At the r2SCAN level, Li2MnOSe (Pmma, no. 51) shows a crystallographic density Dx of 4.15 g/cm³, an E_compound − E_competing phases of -4 meV atom⁻¹ and an atomization energy per atom of 3.97 eV/atom.

According to r2SCAN, Sc2Zr13Al5 (I4/mmm, no. 139) has a maximum magnetic moment on an individual atom of 0.17 μB, a spontaneous magnetization of 0.02 T, an absolute value of the spin polarization at EF of 5 % and an energy advantage of parallel spin alignment over the best alternative arrangement of 0.0 meV per magnetic atom.

When BiBr3 (P21/c) is measured, the density is 5720 kg/m³ (298 K) and the cohesive energy is 1.96 eV per atom (heats of formation). According to r²SCAN+rVV10, BiBr3 (Pnma, no. 62) has a crystallographic density Dx of 5.92 g/cm³, an E_compound − E_competing phases of 36 meV atom⁻¹ and an atomization energy per atom of 2.53 eV/atom.

According to PBE, ordered Cs0.5Li0.5F (Fd-3m, no. 227) has a theoretical bandgap of 5.63 eV.